DFT results

According to PBE+D3(BJ), Be10ZnCdO12 in P1 (remark: doubtful) has a hole effective mass (harmonic mean over directions) of 1.764 mₑ.
At the DFT-LDA level, a nanosheet of CdCl2 in R-3m, #166 (1 layer) shows a hole effective mass (harmonic mean over directions) of 1.009 mₑ.
According to DFT (PBEsol), Al2InGa3N6 in P31m has a hole effective mass (harmonic mean over directions) of 0.497 mₑ, a Voigt–Reuss–Hill shear modulus of 99.73 GPa, an E_VRH of 253.2 GPa, a C11 of 328.6 GPa, a C12 of 125.5 GPa and a C13 of 97.36 GPa.
At the DFT-LDA level, AlGe2TaO8 in I-4m2, #119 (remark: doubtful) shows a hole effective mass (harmonic mean over directions) of 2.075 mₑ.
According to DFT-LDA, CdHgZnS3 in P3m1, #156 (remark: doubtful: the gap is so narrow that the bands may be inverted) has a hole effective mass (harmonic mean over directions) of 0.091 mₑ.
At the PBEsol+D3(BJ) level, Ge4SnSiN8 in Pm, #6 (remark: doubtful) shows a hole effective mass (harmonic mean over directions) of 5.665 mₑ.
According to DFT (PBE), Ga5AlP3As3 in Pm, #6 has a hole effective mass (harmonic mean over directions) of 0.177 mₑ.
At the r2SCAN+rVV10 level, a nanosheet of ordered W0.5Mo0.5O3 in Pmn2_1, #31 (2 layers) shows a hole effective mass (harmonic mean over directions) of 1.152 mₑ.